Simulation summary

rev-vdW-DF2 gives the CH₃ adlayer on the Si-terminated C49-TiSi₂(021) surface (a < c < b) (in-plane cell area 1.36 nm²) a work function (7.4 per nm²) of 3.76 eV, a mean Bader charge per adsorbate (7.4 per nm²) of -0.67 e, a work function (8.8 per nm²) of 3.67 eV and a mean Bader charge per adsorbate (8.8 per nm²) of -0.67 e. r2SCAN+rVV10 gives an inhibitor layer of benzoic acid (bound by PhCOOH → C7H5O2* + ½ H2) on bare Ru(0001) (1.57 nm² cell, 0.6 molecules per nm²) a work function of 4.69 eV. PBEsol on rescaled r2SCAN geometries predicts that a free-standing (111) nanofilm (thickness 1.24 nm) of copper [Fm-3m] (6 atomic planes, ordered array of 9 F adatoms per nm² on the upper surface) (remark: this method missed its lab check on elements' work functions) has a work function (mean of the top and bottom faces) of 5.69 eV. RPBE on rescaled r2SCAN geometries predicts that a free-standing 1.35 nm thick (100) film of Ir [Fm-3m] (7 atomic layers) (remark: this method missed its lab check on elements' work functions) has a work function of 5.40 eV. PBEsol on rescaled r2SCAN geometries predicts that a free-standing [100] nanowire (d = 1.65 nm) of molybdenum disilicide [I4/mmm] (51-atom Mo₁₇Si₃₄ repeat unit) (remark: this method missed its lab check on elements' work functions) has a work function of 4.53 eV. rev-vdW-DF2 gives an adlayer of NH on Si-terminated NbSi2(10-12) (1.53 nm² cell) (remark: the surface itself rearranges) a work function (2.0 per nm²) of 4.44 eV, a mean Bader charge per adsorbate (2.0 per nm²) of -1.39 e, a work function (3.9 per nm²) of 3.92 eV, a mean Bader charge per adsorbate (3.9 per nm²) of -1.41 e, a work function (5.9 per nm²) of 3.59 eV and a mean Bader charge per adsorbate (5.9 per nm²) of -1.37 e. RPBE on rescaled r2SCAN geometries predicts that a free-standing (100) nanofilm (thickness 0.71 nm) of cobalt disilicide [Fm-3m] (ordered array of 7.1 chlorine adatoms per nm² on the upper face of 5 atomic layers ending in silicon on both sides) (remark: this method missed its lab check on elements' work functions) has a work function (mean of the top and bottom faces) of 5.03 eV. rev-vdW-DF2 gives SiF adlayer on the Mo(321) surface (in-plane cell area 1.11 nm²) (remark: at best metastable in rev-vdW-DF2; a forced packing, past saturation) a work function (12.6 per nm²) of 6.22 eV and a mean Bader charge per adsorbate (12.6 per nm²) of -0.13 e. RPBE//r2SCAN+rVV10 predicts that Br-adsorbed Al(110) (θ = 13.3 Br/nm², initially adsorbate-free surface) (surface area of 0.90 nm² per cell) (remark: a rebuilt layer, which a real surface needn't reach; r2SCAN+rVV10 missed its lab check on level shifts) has a work function of 5.36 eV and a change in work function from the unmodified surface of 1.33 eV. rev-vdW-DF2 gives Zn/W(110) adlayer system with atomic Zn (in-plane cell area 1.14 nm²) a work function (0.9 per nm²) of 4.78 eV, a mean Bader charge per adsorbate (0.9 per nm²) of -0.02 e, a work function (14.1 per nm²) of 4.59 eV, a mean Bader charge per adsorbate (14.1 per nm²) of -0.05 e, a work function (17.6 per nm²) of 4.65 eV and a mean Bader charge per adsorbate (17.6 per nm²) of -0.04 e. PBEsol on rescaled r2SCAN geometries predicts that a free-standing (110) nanofilm (thickness 2.23 nm) of nickel monoaluminide [Pm-3m] (11-atomic-layer-thick film) (remark: this method missed its lab check on elements' work functions) has a work function of 4.83 eV. rev-vdW-DF2 predicts that CH adlayer on the Pt(111) surface (in-plane cell area 1.29 nm²) has a work function (7.0 per nm²) of 4.26 eV, a mean Bader charge per adsorbate (7.0 per nm²) of -0.17 e, a work function (14.8 per nm²) of 2.99 eV and a mean Bader charge per adsorbate (14.8 per nm²) of -0.21 e.